Calculated properties

Within r²SCAN, Cu6ZnMg2Ba3 [#12] is found to have a computed energy band gap of 0.00 eV. Mg3Hf3Cu3Zn2In [Imm2] was studied in AM05, where its computed energy band gap equals 0.00 eV. Within HSE06, AgCsS [#194] (at the lattice parameters of RbAgS) is found to have a computed energy band gap of 1.80 eV. Cu2RhBa [#166] was studied in r2SCAN+SOC, where its computed energy band gap equals 0.00 eV.